DFT results

| Formula | Space group | Theory | Lowest zone-center optical phonon frequency (negative if imaginary) [1/cm] |
|---|---|---|---|
| Ga3Al2P3As2 | R3m | DFT (PBEsol) | 53.96 |